[r²SCAN] Nb10Si7 (space group P-31m): ε_1 at 633 nm = -0.76, absorptive part ε_2 of the complex permittivity for 633 nm light = 23
[r²SCAN] Sc2MoInC (space group P4/mmm): Sc-3d N(E_F) per eV per Sc atom = 0.36, Mo-4d N(E_F) per eV per Mo atom = 1.23, In-5s N(E_F) per eV per In atom = 0.014, In-5p N(E_F) per eV per In atom = 0.098, C-2p N(E_F) per eV per C atom = 0.064
[r²SCAN] KMnVS3 (space group Cmcm): electron effective mass for density of states calculations = 3.4 m0, effective density of states in the conduction band at room temperature = 1.6e+20 per cm³, ΔE to next CB (same spin) = 0.28 eV, hole effective mass = 0.39 m0, m_dh* = 1.1 m0, effective density of states for holes at room temperature = 3.1e+19 per cm³
[r²SCAN+rVV10] Gd4CoI5 (space group P-1): absolute local spin moment on Gd including SOC = 7.08 Bohr magnetons, absolute local spin moment on Co including SOC = 1.09 Bohr magnetons
[r²SCAN] Sr2Zn7In (space group P-4m2): imaginary dielectric function ε_2 (interband only) at 3 eV = 8.0, imaginary dielectric function ε_2 (interband only) at 5 eV = 4.1
[r²SCAN+U shifted to the HSE06 gap] Mg2Nb2VO8 (space group C2/c): long-wavelength index of refraction = 2.22, high-frequency relative permittivity = 4.93, real refractive index (589 nm) = 2.70, double refraction at long wavelengths = 0.052, 589 nm birefringence = 0.256, direct optical absorption onset E_onset at 1 μm⁻¹ = 2.02 eV
[HSE] Cs2PaI6 (space group Fm-3m): calculated band gap = 3.16 eV
[r²SCAN+U] VSb3(PO4)6 (space group R3): bulk modulus divided by modulus of rigidity = 1.46, compressional wave velocity = 6.09 km/s, shear sound velocity = 3.65 km/s, mean sound velocity v_m = 4.04 km/s, Debye temp. = 510 K, κ_ph,min = 1.3 W m⁻¹ K⁻¹